Computed values

Q: What does DFT (PBEsol) give for the (10-10) surface of Au7In6Sb2 in P-3m1 (7.9 Å film)?
A: The surface energy is 0.6 J/m2.

Task: estimate the r2SCAN meta-GGA result for the (010) face of K2Cd3SnP4 in Cm, No. 8 (4.3 Å film).
Answer: surface energy 0.5 J/m2

Task: estimate the HSE06 hybrid DFT result for the (010) face of La6NSe3S2 in C2/m, No. 12 (6.1 Å film) (remark: doubtful: it includes the strain energy of another functional's geometry).
Answer: surface energy 0.9 J/m2

Task: estimate the r2SCAN+SOC result for the (10-11) face of ordered Ga0.4Al0.6 in R-3m, No. 166 (5.0 Å film) (remark: doubtful: it includes the strain energy of another functional's geometry).
Answer: surface energy 0.6 J/m2